Simulation summary

Compound & Space group & Theory & Incompressibility [GPa] \\
\hline
Sn$_3$AgCa$_3$ & C2/m & r2SCAN meta-GGA & 46 \\
GaSb$_3$O$_6$ & P2$_1$/c & r2SCAN+rVV10 & 32 \\
WAs$_2$Te$_2$ & R3m & r2SCAN+D4 & 33 \\
Ga$_3$InSb$_4$ & I$\bar{4}$2m & r2SCAN meta-GGA & 51 \\
BiIO$_6$Se & P2$_1$/c & r2SCAN+rVV10 & 49 \\
Sn$_2$KCsO$_3$ & R$\bar{3}$m & r2SCAN+rVV10 & 35 \\
ZnBe2Te3 & P3m1 & r2SCAN+rVV10 & 57 \\
Ti6Si2P & P-62m & r2SCAN meta-GGA & 155 \\
V$_6$HfLi$_2$N$_9$ & P6$_3$/mcm & r2SCAN meta-GGA & 267 \\
CsIO3 & I4cm & r2SCAN meta-GGA & 23 \\
Ga$_2$Sc$_2$Sr$_3$BaO$_{10}$ & Ama2 & r2SCAN meta-GGA & 103 \\
CoGaSn & F-43m & r2SCAN meta-GGA & 121 \\
MoW$_2$S$_6$ & P3m1 & r2SCAN+rVV10 & 59 \\
TaNb2Al & P42/mmc & r2SCAN meta-GGA & 173 \\
GaMgAgSe$_3$ & Cm & r2SCAN+rVV10 & 56 \\
MgAg$_2$F$_8$ & P4/mcc & r2SCAN meta-GGA & 41 \\
Lu2MoO6 & P321 & r2SCAN+U & 128 \\
Tm$_5$AsS$_5$ & C2/m & r2SCAN meta-GGA & 84 \\
NaLu3Si2O9 & P21/c & r2SCAN meta-GGA & 126 \\
IrReWB$_6$ & Ama2 & r2SCAN meta-GGA & 332 \\
ThNa$_2$Br$_6$ & Pnnm & r2SCAN+rVV10 & 14 \\
ZnPt3O7 & Pnma & r2SCAN+U & 141 \\
SnNiGe$_2$O$_7$ & P1 & r2SCAN+U & 113 \\
Hf3ZrNb2Al2 & Pmmm & r2SCAN meta-GGA & 124 \\